Simulation summary

| Formula | Space group | Case | Method | Remark | Result |
|---|---|---|---|---|---|
| LiNbO3-type lithium metatantalate | - | nitrogen interstitial defect | r²SCAN with HSE06 band edges | a lower state may be missing; a further charge may be stable | max. stable charge state q 3 e; minimum stable charge state -3 e |
| YAl3N4 | Cm | nickel-for-aluminum substitution, ordered compound, not a random alloy, Wyckoff site 2a, 4 × N at d_avg = 1.96 Å | DD-RSH-CAM | the carriers may be the host's own; a charge may not be stable; a further charge may be stable; this method missed its lab check | max. stable charge state q 5 e |
| ZnInGaO4 | R3m | Au on In's site | HSE06 | - | max. stable charge state q 2 e; minimum stable charge state -1 e |
| B-tantalum(V) oxide | C2/c | titanium interstitial defect | DD-RSH-CAM | a lower state may be missing; a further charge may be stable; this method missed its lab check | max. stable charge state q 4 e |
| zinc-blende gallium(III) antimonide | - | boron interstitial defect | HSE06 | a lower state may be missing; the guest may have taken a host atom's site; this method missed its lab check | max. stable charge state q 1 e |
| zirconium oxide | Pca2_1 | fluorine-for-oxygen substitution, 4a site, nearest neighbours 3 Zr + 1 O, d_avg = 2.23 Å | HSE06 | a further charge may be stable; this method missed its lab check | max. stable charge state q 1 e; minimum stable charge state 0.00 e |
| InAl7N8 | Cm | chlorine interstitial defect, alloy with ordered site occupancies | DD-RSH-CAM | a lower state may be missing; this method missed its lab check | max. stable charge state q 1 e; minimum stable charge state -1 e |
| bixbyite In2O3 | Ia-3 | interstitial P | HSE06 | a lower state may be missing; this method missed its lab check | max. stable charge state q 5 e; minimum stable charge state 0.00 e |
| c-elemental silicon | - | hydrogen interstitial defect | DD-RSH-CAM | this method missed its lab check | max. stable charge state q 1 e; minimum stable charge state -1 e |
| zinc-blende indium(III) phosphide | F-43m | magnesium-for-indium substitution | r²SCAN+rVV10 with HSE06 band edges | this method missed its lab check | max. stable charge state q 0.00 e; minimum stable charge state -1 e |
| alpha-stannous oxide | - | boron interstitial defect | r²SCAN+rVV10 with HSE06 band edges | a lower state may be missing; this method missed its lab check | max. stable charge state q 1 e; minimum stable charge state 0.00 e |
| yttrium aluminum garnet (Y3Al5O12) | - | carbon-for-aluminum substitution, 24d site, 4-fold O coordination, mean distance 1.77 Å | HSE06 | a further charge may be stable; this method missed its lab check | max. stable charge state q 1 e; minimum stable charge state -1 e |